compound; symmetry; method; bulk resistivity at room temperature [μΩ·cm]
hexagonal V2ZnC; P6_3/mmc; r²SCAN; 57.4
LaPd2P2; I4/mmm; r²SCAN; 28.9
tetragonal Pt4BeZn2; P4/mmm; PBEsol; 4.9
hexagonal SrTl2; P6_3/mmc; PBEsol; 41.5
tetragonal ScNi2B2C; I4/mmm; PBEsol; 45.3
hexagonal Lu3Si3B2H; P-62m; PBEsol; 31.1
tetragonal BaRh2Si2; I4/mmm; PBEsol; 17.8
Sc2B3H; R-3m; PBEsol; 12.2
tetragonal ThSe; P4/nmm; r²SCAN; 21.2
orthorhombic IrGe; Pnma; PBEsol; 37.5
PdPtCuBe; P4/nmm; r²SCAN; 5.1
Ni5Al4Sn; P4/mmm; r²SCAN; 10.4
Ti2PdSb3; P-4m2; r²SCAN; 59.3
tetragonal Pd5TlP; P4/mmm; PBEsol; 12.3
tetragonal K2Au; I4/mmm; r²SCAN; 44.9
cubic CaYCdTl; F-43m; r²SCAN; 17.9